Computed values

Ba2MgAsSb(100) [Cmc21] (film thickness 4.7 Å) was studied in GGA-PBEsol, where its E_surf equals 0.56 J m-2.
Within optB86b-vdW, AgCuSn(110) [F-43m] (film thickness 4.3 Å) is found to have a theoretical band-gap energy of 0.00 eV.
LaY5Bi6 [C2/m] was studied in PET-OMAD-S (machine-learned potential) (remark: without LO-TO splitting), where its maximum zone-center phonon frequency (no LO-TO splitting) equals 157 cm⁻¹.
CsSnSbBr6(11-20) [P312] (film thickness 3.7 Å) was studied in GGA-PBEsol, where its theoretical minimum direct band gap equals 2.280 eV.